[HSEsol] Na3LiB4C4 in P-6m2 (remark: doubtful: the cell and its end members may not have kept one structure): formation energy referenced to the P-6m2 phases of NaBC and LiBC = 25.07 meV atom⁻¹